Computed values

According to HSE06 on r2SCAN geometries, an O atom (bonded to 1 In and 2 Ga; 3.32 Å from the defect) at an O vacancy (charge +2; the missing O was bonded to 3 In and 1 Ga; nearest metals In at 2.4 Å, In at 2.6 Å, Ga at 2.7 Å, In at 3.0 Å and Zn at 3.6 Å) in InGaZnO4 in a low-density amorphous state at 4.75 g/cm³ (remark: such values missed their lab check; a learned potential made the glass; the structure isn't a minimum in HSE06; includes a lasting rearrangement of the glass) has a quadrupole coupling C_Q of ¹⁷O of 3.74 MHz.